crystal	symmetry	theory	mixing enthalpy (reference states: Th and Na, both in space group Fm$\bar{3}$m) [meV/atom]
Na-Th compound NaTh$_{3}$	No. 221	r2SCAN	407.1